Simulation summary

- monoclinic CdZn4Te5 (space group Cm): evGW0@r²SCAN calculated widest band gap in the vicinity of the Fermi level 2.214 eV, calculated gap between the highest occupied and lowest unoccupied levels 2.214 eV
- cubic Cs3KAu4 (space group Im-3m): PET-OMAD-S+D3(BJ) (machine-learned potential) V/N 31.1 Å3/atom
- (001)-oriented orthorhombic BaPtAl2 surface (space group Cmcm), film thickness 14.6 Å: HSE (remark: doubtful: it includes the strain energy of another functional's geometry) specific surface energy 0.99 J/m2
- rhombohedral Sr3Lu4O9 (space group R3), yttrium substitutional on lutetium (YLu) (site 3 of 4), 1 out of 8: DD-RSH-CAM calculated widest band gap in the vicinity of the Fermi level 6.576 eV, calculated gap between the highest occupied and lowest unoccupied levels 6.576 eV
- hexagonal Mg7Sb (space group P-6m2), neutral magnesium-on-antimony antisite (MgSb), supercell size: 48 atoms, chemical potential limit: Mg-rich: r²SCAN (remark: doubtful) E_form 0.16 eV
- famatinite-type Cu3SbSe4, vanadium substitutional on antimony, 1 out of 4: HSE mean density of states in a window of roughly ±0.4 eV centred on E_F 0.061 states/eV per atom
- (010)-oriented monoclinic La3FeAu surface (space group C2/m), film thickness 5.7 Å: r²SCAN+rVV10 mean density of states in a window of roughly ±0.2 eV centred on E_F 0.732 states/eV per atom, near-E_F spin polarization -12.11 %, largest single-site spin moment (m_max) 0.843 Bohr magnetons
- (101)-oriented tetragonal Ca4InSb surface (space group P4/mmm), film thickness 12.9 Å: r²SCAN CBM depth below vacuum 2.27 eV